First-principles data

| crystal | space group | method | remark | result |
|---|---|---|---|---|
| CuInSn2O6 | #146 | MACE-MPA-0 (machine-learned potential) | - | shear modulus (Hill average) 46.03 GPa; Young's modulus (Hill average) 121.5 GPa; elastic constant C11 236.6 GPa; elastic constant C12 121.7 GPa; elastic constant C13 65.11 GPa; elastic constant C33 121.1 GPa |
| CoPt2Pd2 | #107 | SevenNet-l3i5 (machine-learned potential) | - | shear modulus (Hill average) 59.99 GPa; Young's modulus (Hill average) 162.8 GPa; elastic constant C11 329.3 GPa; elastic constant C12 91.19 GPa; elastic constant C13 161.9 GPa; elastic constant C33 225.7 GPa |
| Ti6AgTe2 | #189 | PET-OMAD-S (machine-learned potential) | - | shear modulus (Hill average) 44.51 GPa; Young's modulus (Hill average) 119.0 GPa; elastic constant C11 187.7 GPa; elastic constant C12 88.85 GPa; elastic constant C13 101.6 GPa; elastic constant C33 144.2 GPa |
| Ga4AlP5 | Imm2 | PET-OMat-S (machine-learned potential) | - | shear modulus (Hill average) 49.12 GPa; Young's modulus (Hill average) 121.3 GPa; Poisson's ratio (Hill average) 0.235; Vickers hardness (empirical estimate) 7.417 GPa; longitudinal speed of sound in a polycrystal 6.220 km/s; transverse speed of sound in a polycrystal 3.660 km/s |
| lithium magnesium borate | #2 | MACE-MPA-0+D3(BJ) (machine-learned potential) | - | shear modulus (Hill average) 48.65 GPa; Young's modulus (Hill average) 125.0 GPa; Poisson's ratio (Hill average) 0.284; longitudinal speed of sound in a polycrystal 7.893 km/s; transverse speed of sound in a polycrystal 4.334 km/s; elastic Debye temperature 676.3 K |
| Cu2MgSiS4 | #121 | r2SCAN meta-GGA | - | shear modulus (Hill average) 32.61 GPa; Young's modulus (Hill average) 86.34 GPa; elastic constant C11 114.0 GPa; elastic constant C12 72.26 GPa; elastic constant C13 66.06 GPa |
| Ba3As5PN8O6 | #1 | SevenNet-0 (machine-learned potential) | - | shear modulus (Hill average) 28.79 GPa; Young's modulus (Hill average) 74.23 GPa; highest zone-centre vibration of the computed cell 1057 cm⁻¹; energy of mixing from Ba3P6N8O6 and Ba3As6N8O6 in the P-3 structure -0.534 meV/atom; Poisson's ratio (Hill average) 0.289; longitudinal speed of sound in a polycrystal 4.487 km/s |
| Mn5Fe3 | R32 | MEAM (force field) | - | shear modulus (Hill average) 64.21 GPa; Young's modulus (Hill average) 167.4 GPa; highest zone-centre vibration of the computed cell 298.9 cm⁻¹; Poisson's ratio (Hill average) 0.303; longitudinal speed of sound in a polycrystal 5.530 km/s; transverse speed of sound in a polycrystal 2.938 km/s |
| CdHg2Zn3S6 | #156 | Stillinger-Weber (force field) | - | shear modulus (Hill average) 31.38 GPa; Young's modulus (Hill average) 83.65 GPa; elastic constant C11 133.2 GPa; elastic constant C12 60.91 GPa; elastic constant C13 58.12 GPa; elastic constant C33 129.7 GPa |
| AuAs | #74 | DFT (PBEsol) | - | shear modulus (Hill average) 29.04 GPa; Young's modulus (Hill average) 78.69 GPa; Poisson's ratio (Hill average) 0.355; longitudinal speed of sound in a polycrystal 3.361 km/s; transverse speed of sound in a polycrystal 1.593 km/s; elastic Debye temperature 197.5 K |
| LuNa2GaS4 | #82 | DFT (PBEsol) | - | shear modulus (Hill average) 6.82 GPa; Young's modulus (Hill average) 18.86 GPa; elastic constant C11 59.77 GPa; elastic constant C12 27.79 GPa; elastic constant C13 29.10 GPa |
| Ru4Al3Sn | #47 | PET-OMat-S (machine-learned potential) | - | shear modulus (Hill average) 95.36 GPa; Young's modulus (Hill average) 245.5 GPa; Poisson's ratio (Hill average) 0.287; longitudinal speed of sound in a polycrystal 6.064 km/s; transverse speed of sound in a polycrystal 3.311 km/s; elastic Debye temperature 451.8 K |
| SrYCuS3 | #63 | PET-OMAD-S (machine-learned potential) | - | shear modulus (Hill average) 31.73 GPa; Young's modulus (Hill average) 80.63 GPa; Poisson's ratio (Hill average) 0.271; longitudinal speed of sound in a polycrystal 4.762 km/s; transverse speed of sound in a polycrystal 2.671 km/s; elastic Debye temperature 321.1 K |
| ordered In0.75Ga0.25Sb | #121 | r2SCAN meta-GGA | - | shear modulus (Hill average) 24.90 GPa; Young's modulus (Hill average) 63.31 GPa; elastic constant C11 68.70 GPa; elastic constant C12 34.67 GPa; elastic constant C13 34.92 GPa; elastic constant C33 68.94 GPa |
| La3RhAl3Sn2 | P-62m | PET-OMat-S (machine-learned potential) | - | shear modulus (Hill average) 35.49 GPa; Young's modulus (Hill average) 90.40 GPa; elastic constant C11 91.38 GPa; elastic constant C12 45.35 GPa; elastic constant C13 52.75 GPa; elastic constant C33 123.1 GPa |
| RbScC2O6 | #148 | SevenNet-0 (machine-learned potential) | - | shear modulus (Hill average) 20.48 GPa; Young's modulus (Hill average) 52.84 GPa; elastic constant C11 124.2 GPa; elastic constant C12 35.34 GPa; elastic constant C13 28.00 GPa; elastic constant C33 32.68 GPa |
| Ti2HfC | #194 | PET-OMAD-S (machine-learned potential) | - | shear modulus (Hill average) 58.55 GPa; Young's modulus (Hill average) 151.2 GPa; elastic constant C11 250.2 GPa; elastic constant C12 83.97 GPa; elastic constant C13 64.11 GPa; elastic constant C33 181.8 GPa |
| Ge3HfO8 | #10 | DFT (PBEsol) | - | shear modulus (Hill average) 123.9 GPa; Young's modulus (Hill average) 315.2 GPa; Poisson's ratio (Hill average) 0.272; longitudinal speed of sound in a polycrystal 7.440 km/s; transverse speed of sound in a polycrystal 4.164 km/s |
| NiPd5 | #189 | SevenNet-l3i5 (machine-learned potential) | - | shear modulus (Hill average) 44.13 GPa; Young's modulus (Hill average) 122.0 GPa; elastic constant C11 250.7 GPa; elastic constant C12 162.7 GPa; elastic constant C13 117.0 GPa; elastic constant C33 265.7 GPa |
| Bi4Te4SeS | P2/m | GFN1-xTB (tight binding) | doubtful: it relaxed to a cell whose proportions differ from the given one's by over 8% | shear modulus (Hill average) 15.46 GPa; Young's modulus (Hill average) 42.69 GPa; highest zone-centre vibration of the computed cell 263.0 cm⁻¹; Poisson's ratio (Hill average) 0.381 |
| Cd2HgZnS4 | #156 | MACE-MPA-0 (machine-learned potential) | - | shear modulus (Hill average) 16.88 GPa; Young's modulus (Hill average) 45.73 GPa; elastic constant C11 74.43 GPa; elastic constant C12 42.73 GPa; elastic constant C13 36.08 GPa; elastic constant C33 95.00 GPa |
| strontium hexafluoroplumbate | #225 | SevenNet-0 (machine-learned potential) | - | shear modulus (Hill average) 16.35 GPa; Young's modulus (Hill average) 42.67 GPa; elastic constant C11 90.22 GPa; elastic constant C12 9.46 GPa; elastic constant C44 7.99 GPa; Poisson's ratio (Hill average) 0.304 |
| NaBiF4 | I41/amd | SevenNet-l3i5 (machine-learned potential) | - | shear modulus (Hill average) 24.81 GPa; Young's modulus (Hill average) 65.23 GPa; elastic constant C11 100.8 GPa; elastic constant C12 28.27 GPa; elastic constant C13 35.71 GPa; elastic constant C33 132.6 GPa |
| RbIn2BiI6 | #146 | PET-MAD-S 1.6 (machine-learned potential) | - | shear modulus (Hill average) 2.19 GPa; Young's modulus (Hill average) 6.13 GPa; elastic constant C11 11.44 GPa; elastic constant C12 9.30 GPa; elastic constant C13 8.97 GPa; elastic constant C33 13.10 GPa |